Simulation summary

HSE06-D3(BJ)//r2SCAN+rVV10 run on amorphous Al2O3 surface bearing 7.2 OH groups per nm², reaction [C2H3O2]* + MoO2Br2 → Br* + [C2H3O2]MoO2Br* at a full inhibitor layer of acetic acid (bound by AcOH + OH* → C2H3O2* + H2O; 5.4 per nm²), 1.11 nm² supercell (remark: not checked against measurements; from a constrained structure, not a true saddle; one patch of a glass that a learned potential made; the reference layer relaxed to a lower form; the slab has a lower form) finished: transition-state energy relative to the separated reactants = 0.41 eV, activation barrier from the adsorbed state = 1.41 eV
transition-state theory on rev-vdW-DF2//r2SCAN+rVV10 run on bare Mo(110), reaction HfCl4 → HfCl3* + Cl* at a full inhibitor layer of butylphosphonic acid (bound by BuPO3H2 → PC4H10O3* + ½ H2; 5.9 per nm²), 1.54 nm² cell, gas at 10 Pa (remark: not checked against measurements; a higher saddle may lie on the way; a product has no bond to the surface, and might desorb; an inhibitor lifts off the surface, over an unknown barrier; from a constrained structure, not a true saddle; includes a rearrangement of the surface; the inhibitors move aside, over an unknown barrier; the product can fall back, so it assumes a further step that takes 1 s; the top may be a constrained point on the way into the layer; with estimated vibrations) finished: lg(r_net / s⁻¹) per site, competing pathways excluded, T = 150 °C = -14.8, lg(r_net / s⁻¹) per site, competing pathways excluded, T = 250 °C = -12.1, lg(r_net / s⁻¹) per site, competing pathways excluded, T = 350 °C = -11.8
RPBE//rev-vdW-DF2 run on reaction Ti(CH3CH(CH3)O)(NH2)* → Ti(CH3CH(CH3)O)* + NH2* on N/Ti-terminated TiN(100) (remark: this method puts whole depositions too far uphill) finished: reaction energy E_rxn, non-interacting separate adsorbates = 1.83 eV
one-shot HSE06 on r2SCAN+rVV10 orbitals and geometries run on unsupported 6-cation-layer HfO2 (100) slab cleaved from the antipolar Pbca phase, indices for (a, b, c) = (10.0, 5.2, 5.0) Å, 2 HF(ads) per 26 Å² on each side (remark: not checked against measurements; sensitive to the arrangement of H) finished: IE shift vs. bare film (from bulk E_v, avg. of both faces) = 0.13 eV
HSE06 on r2SCAN geometries run on amorphous InGaZnO4 (a-InGaZnO4), Zn atom (bonded to 4 O at 1.91 to 2.17 Å), pristine structure from quench run 4 (remark: such values missed their lab check; a learned potential made the glass; the sign means little, as η is near 1) finished: electric quadrupole interaction constant C_Q(⁶⁷Zn) = -19.8 MHz
r²SCAN run on GaAs [F-43m], ordered alloy with carbon at a site fraction x = 1/8 on the gallium sublattice, Ga7CAs8 (F-43m), uncharged cell, stretched in the [111] direction with all other strains free to relax (remark: the structure may change to another form before the highest stress; run without spin, though a magnetic state lies lower at the highest stress) finished: transverse strain along [1-10] at 22.5% tensile strain = -1.8 %
HSE06-D3(BJ)//r2SCAN+rVV10 run on amorphous SiO2 surface bearing 4.1 OH groups per nm², reaction O-[C4H12NSi]* + Ti(NMe2)4 → O-Ti(NMe2)3* + [C4H12NSi]NMe2 (Ti(NMe2)4 = tetrakis(dimethylamido)titanium) at a full inhibitor layer of bis(dimethylamino)dimethylsilane (bound by SiMe2(NMe2)2 + H* → SiC4H12N* + C2H7N; 2.1 per nm²), less one molecule per cell,, 1.45 nm² supercell (remark: not checked against measurements; a higher saddle may lie on the way; an unconfirmed saddle; one patch of a glass that a learned potential made; the reference layer relaxed to a lower form; the slab has a lower form) finished: transition-state energy relative to the separated reactants = 0.85 eV, activation barrier from the adsorbed state = 1.67 eV
ωB97X-D3(BJ) run on gas-phase insertion reaction of SiCl2 with SiF4 giving SiCl2FSiF3 finished: d(Si-F) for the reacting bond of reactant 1 = 1.57 Å, Mayer bond index for the Si-F bond that reacts in the first reactant = 1.20, atomic charge of Si in the first reactant from Hirshfeld population analysis = 0.69 e
HISS run on β-Si3N4, zirconium replacing silicon, M_tot = 1 μ_B at q = -1, M_tot = 0 μ_B at q = -2 (remark: such values missed their lab check) finished: energy released on relaxing charge state -1 from the equilibrium geometry of charge state -2 to its own = 1.68 eV, Huang–Rhys factor on the q = -1 potential energy surface, starting from the q = -2 structure = 33, effective mode energy in charge state -1, one-dimensional -1/-2 configuration coordinate = 47 meV, energy released on relaxing charge state -2 from the equilibrium geometry of charge state -1 to its own = 1.20 eV, Huang–Rhys factor on the q = -2 potential energy surface, starting from the q = -1 structure = 23, effective mode energy in charge state -2, one-dimensional -1/-2 configuration coordinate = 47 meV
HSE06 on r2SCAN geometries run on N-substituted 4H-SiC (P63mc, dopant concentration 7.6×10²⁰ cm⁻³, 1.56% of Si positions), periodic supercell, dopant charge state q = 0, k site next to 4 C, undoped r2SCAN cell parameters, site point group C_s, SOC not included (remark: not checked against measurements; another form is close in energy, and other methods may prefer it; the valence band edge is ill-defined) finished: theoretical mean energy of the majority-spin N p level in the gap (above the valence band edge) = 0.88 eV, theoretical bottom of the majority-spin N p level in the gap (above the valence band edge) = 0.76 eV, theoretical top of the majority-spin N p level in the gap (above the valence band edge) = 0.98 eV, electron filling of the majority-spin nitrogen p level in the bandgap = 100 %, share on N of the majority-spin N p level in the gap = 34 %
optB88-vdW//rev-vdW-DF2 run on CH2OH adsorbed on the Cu(111) surface (remark: the same calculation in rev-vdW-DF2 missed its lab check) finished: ΔE_f (vs. CH4(g), H2O(g), H2(g)) = 1.84 eV
ωB97X-D3(BJ) run on gaseous NiF(acac)⁻, doublet, anion of: (acetylacetonato)fluoronickel finished: zero-point energy E_ZP = 3.090 eV
CCSD(T) with measured sublimation enthalpies and rev-vdW-DF2's formation energy of the solid run on reaction 2 Ni(Me-amd)2(g) + SiH4(g) → Ni2Si(s) + 4 CH3CHNCH3(g) + 4 HCN(g) + 4 H2(g), Me-amd: N,N'-dimethylacetamidinate finished: ΔH_rxn(298 K) = 2.46 eV
rev-vdW-DF2 on r2SCAN+rVV10 geometries run on Co adatom on a free-standing 1H-MoSe2 monolayer with two neighbouring V_Se2 column vacancies, top and bottom Se missing in each (remark: not checked against measurements; assumes that the spin changes freely; leaving the opening costs more) finished: energy barrier for passing through the monolayer from the landing site = 1.40 eV, barrier to cross the sheet from its most stable binding site = 1.63 eV
HSE06 run on rhombohedral GeTe, cobalt replacing germanium (remark: this method missed its lab check) finished: upper limit of the stable charge-state range = 0.00 e, lowest charge state that is stable = -1 e
B3LYP-D4/C-PCM with no outer waters run on aqueous [Zn(CN)(H2O)5]⁺, octahedral, singlet, ligand bound by 1 C; ligand, in any protonation state: cyanide finished: oxygen–hydrogen bond length for the most positive hydrogen = 0.971 Å, ZPE = 337.4 kJ mol⁻¹, CN(Zn) = 6